Simulation summary

We ran optB88-vdW//rev-vdW-DF2 on Ni(CH2CHCH)Cp adsorbed on Ni(111) (remark: the same calculation in rev-vdW-DF2 missed its lab check) and found that its formation energy (against Ni(s), CH4(g) and H2(g)) is 7.72 eV.
We ran B2GP-PLYP-D3(BJ)//ωB97X-D3(BJ) on the dissociative attachment of a free electron to CrOBr3 (gas phase, products CrOBr2⁻ and Br) (remark: not checked against measurements; spin-contaminated) and found that its thermochemical threshold energy at 0 K is -1.38 eV.
We ran HSE06-D3(BJ)//r2SCAN+rVV10 on the reaction O-Sn(NMe2)3* → O-Sn(NMe2)(NMeCH2)* + HNMe2 (hydrogen transfer between ligands; following O-H* + Sn(NMe2)4 → O-Sn(NMe2)3* + HNMe2; the grafted Sn is bonded to one O of the surface) on low-cristobalite SiO2(101) with 4.9 single silanol groups per square nanometre (periodic surface cell, 1.63 nm²) (remark: not checked against measurements; a lower path may exist) and found that its activation barrier is 2.06 eV.
We ran ωB97M-V//ωB97X-D3(BJ) on gaseous NiCl2(SMe2)⁺ (cation of: dichloro(dimethyl sulfide)nickel) (remark: a ground state's spin is unsure; spin-contaminated) and found that its ground-state spin multiplicity is 2.
We ran transition-state theory on ωB97M-V//r2SCAN+rVV10 on the reaction Si-H* + Si2Cl6 → Si-Cl* + SiH(SiCl3)Cl2 on Si(100)-(2×1):H with one H per dimer atom (surface cell area 1.18 nm², p = 10 Pa) (remark: r2SCAN+rVV10 missed its lab check on sticking probabilities) and found that its Arrhenius activation energy of the reaction from the adsorbed state (250 °C) is 1.69 eV, its log10 of the rate constant of the reaction from the adsorbed state in s⁻¹ (250 °C) is -3.6, its log10 of the reverse rate constant in s⁻¹ (250 °C) is -2.4 and its log10 of the reaction probability per collision (250 °C) is -15.7.
When the product complex of the gas-phase silylation Rh(cod)Cp + SiH4 → Rh(SiH3)(cod) + CpH (singlet; cod: 1,5-cyclooctadiene) is calculated with PW6B95-D3(BJ)//ωB97X-D3(BJ) (remark: not checked against measurements), the enthalpy at 298 K relative to the separated reactants is 37.0 kJ/mol.
When interstitial F in a stack of monoclinic HfO2(010) between Pt(111) electrodes (1.9 Å from the electrode's outer plane at interface 1, 9.4×10¹³ per cm²) is calculated with DFT (r2SCAN) (remark: one site in one model; only its sign was checked against measurements), the shift of the electron barrier (positive if the effective work function rises) is 0.08 eV.
We ran rev-vdW-DF2 on r2SCAN+rVV10 geometries on an In adatom on suspended graphene containing a divacancy (DV) (remark: the same calculation in r2SCAN+rVV10 missed its lab check) and found that its binding energy (at its deepest site, against the free atom, positive if bound) is 1.72 eV, its energy relative to the free atom (at the transition state for passing through) is -1.05 eV, its energy relative to an adatom on the pristine sheet (at its deepest site) is -0.78 eV and its energy relative to an adatom on the pristine sheet (at the transition state for passing through) is -0.11 eV.
When a vanadium-for-hafnium substitution in baddeleyite-type HfO2 (lowest-energy configuration for each charge state) is calculated with DFT (r2SCAN) (remark: not checked against measurements), the relaxation volume (charge -1, Fermi level at the valence band top) is -2.2 Å³ and the relaxation volume (charge -1, Fermi level at the conduction band bottom) is -3.1 Å³.
We ran TASK on r2SCAN geometries on hexagonal SiC (4H, P6₃mc) with 1.3×10²¹ In atoms/cm³ occupying 2.78% of the C positions (ordered array of neutral impurities on hexagonal (h) sites, 4 nearest-neighbor Si, pure host's r2SCAN lattice, local symmetry 3m, spin-orbit coupling neglected) (remark: not checked against measurements; another form is close in energy, and other methods may prefer it) and found that its calculated mean energy of the majority-spin In p level in the gap (above the valence band edge) is 1.53 eV, its calculated bottom of the majority-spin In p level in the gap (above the valence band edge) is 0.99 eV, its calculated top of the majority-spin In p level in the gap (above the valence band edge) is 2.22 eV, its filling of the majority-spin In p level in the gap is 95 % and its share on In of the majority-spin In p level in the gap is 32 %.
When the reaction Ru(PhEt)(chd)* + O* → Ru(chd)* + cyclo[C(CH2CH3)CH(O)CHCHCHCH]* on Ru(10-15) (PhEt: ethylbenzene, chd: 1,3-cyclohexadiene) is calculated with r2SCAN+rVV10//rev-vdW-DF2 (remark: this method puts whole depositions too far uphill; a bond is so stretched that an adsorbate may be little more than its pieces), the reaction energy (each species adsorbed separately) is 0.79 eV.
We ran hybrid DFT (HSE06) on interstitial hydrogen near the SiO2/Si(111) heterointerface (depth 9.0 Å in Si (interface 2), bonded to 2 Si in charge state +1 and to 1 Si in charge state -1) (remark: one site in one model; a metastable level; this method missed its lab check) and found that its vertical level above valence band of Si (charge 0 to +1) is 0.91 eV, its relaxation energy after the vertical transition (charge 0 to +1) is 0.07 eV and its mass-weighted displacement ΔQ between the charge states (+1/0) is 1.0 amu^½ Å.
We ran LAK on r2SCAN geometries on an O atom (bonded to 2 In and 1 Zn; 3.09 Å from the defect) at an O vacancy (charge 0; the missing O was bonded to 3 In and 1 Zn; nearest metals In at 1.7 Å, Zn at 2.0 Å, In at 2.5 Å, In at 2.9 Å and In at 2.9 Å) in InGaZnO4 (amorphous, low density, 5.53 g/cm³) (remark: such values missed their lab check; a learned potential made the glass) and found that its quadrupole coupling C_Q of ¹⁷O is 5.24 MHz.
We ran r2SCAN + spin-orbit coupling + Boltzmann transport with a constant relaxation time on LaGaBi2 [P6/mmm] (r2SCAN structure) (remark: the same calculation in r2SCAN missed its lab check on Hall coefficients for a constant mean free path; without dispersion, so weakly bound layers or chains may lie too far apart; a component's sign depends on the scattering that is assumed; so anisotropic that a polycrystal's value can lie far from the mean) and found that its ordinary weak-field Hall coefficient at 295 K (negative if electron-like) (field along a) is -29.4 ×10⁻¹⁰ m³/C, its ordinary weak-field Hall coefficient at 295 K (negative if electron-like) (field along c) is -5.98 ×10⁻¹⁰ m³/C and its ordinary weak-field Hall coefficient at 295 K (negative if electron-like) (averaged over directions) is -21.6 ×10⁻¹⁰ m³/C.
When antipolar o-Hf0.5Zr0.5O2 (Pbca) with 6.25% Y cation substitution compensated by 1.56% vacancies on the O sublattice (ε_xx = ε_yy = +3% referred to the polar phase's (111) plane, this phase's own lowest-energy orientation, one SQS realization, Hf15Zr15Y2O63) is calculated with r2SCAN+rVV10, the effective coordination number of Y is 6.4, the mean bond length of Y is 2.289 Å, the effective coordination number of Hf is 6.7, the mean bond length of Hf is 2.148 Å, the effective coordination number of Zr is 6.6 and the mean bond length of Zr is 2.160 Å.
When splitting of chemisorbed SiCl4 into adsorbed SiCl3 and a chlorine adatom on Si-terminated NiSi2(111) is calculated with rev-vdW-DF2, the Si-Cl distance in the transition state (breaking bond) is 2.27 Å, the magnitude of the transition state's imaginary frequency (rigid slab) is 71 cm-1, the net Bader charge on the adsorbate in the transition state is -0.52 e and the zero-point correction to the forward barrier is -0.04 eV.